Calculated properties

Compound & System & Method & Remark & Result \\
\hline
Cp adsorbed on Al/Co-terminated CoAl(110) & - & rev-vdW-DF2 & - & Bader charge on the adsorbate (net) -1.02 e; adsorption-induced work function shift Δφ for a surface area of 0.91 nm² per adsorbate -0.74 eV; highest adsorbate normal-mode frequency (harmonic approximation) 3079 cm-1 \\
WOCl₄/hydroxylated anatase TiO₂(001), terminal OH density 4.7 nm⁻² & coverage 0.78 per nm², intact & r2SCAN+rVV10 & the real surface's reconstruction is left out & Bader charge on the adsorbate (net, positive for electron loss) -0.24 e; E_vac(after adsorption) − E_vac(before adsorption) 0.29 eV \\
CNH₂(ads) on Mo(321) & - & rev-vdW-DF2 & - & Bader charge on the adsorbate (net) -0.91 e; adsorption-induced work function shift Δφ for a surface area of 1.11 nm² per adsorbate -0.40 eV; highest adsorbate normal-mode frequency (harmonic approximation) 3388 cm-1 \\
SiHCl₂(ads) on Cu(111) & - & rev-vdW-DF2 & - & Bader charge on the adsorbate (net) -0.14 e; adsorption-induced work function shift Δφ for a surface area of 0.9 nm² per adsorbate 0.29 eV; highest adsorbate normal-mode frequency (harmonic approximation) 1508 cm-1 \\
CH2NCH2 adsorbed on N/Ti-terminated TiN(100) & - & rev-vdW-DF2 & - & Bader charge on the adsorbate (net) -0.58 e; adsorption-induced work function shift Δφ for a surface area of 1.07 nm² per adsorbate 0.14 eV; highest adsorbate normal-mode frequency (harmonic approximation) 3083 cm-1 \\
Ru(Me-amd)(CO)2 adsorbed on Ru(10-15) & Me-amd: N,N'-dimethylacetamidinate & rev-vdW-DF2 & - & Bader charge on the adsorbate (net) -0.95 e; adsorption-induced work function shift Δφ for a surface area of 1.69 nm² per adsorbate -0.50 eV; highest adsorbate normal-mode frequency (harmonic approximation) 3060 cm-1 \\
CHCH(O)CHC(ads) on Ir(111) & - & rev-vdW-DF2 & - & Bader charge on the adsorbate (net) -0.88 e; adsorption-induced work function shift Δφ for a surface area of 1.03 nm² per adsorbate -0.56 eV; highest adsorbate normal-mode frequency (harmonic approximation) 3061 cm-1 \\
adsorbed SiHI₂ on Si-terminated CoSi₂(111) & - & rev-vdW-DF2 & some starts fell apart, so it may be short-lived & Bader charge on the adsorbate (net) -0.09 e; adsorption-induced work function shift Δφ for a surface area of 1.12 nm² per adsorbate 0.26 eV; highest adsorbate normal-mode frequency (harmonic approximation) 2090 cm-1 \\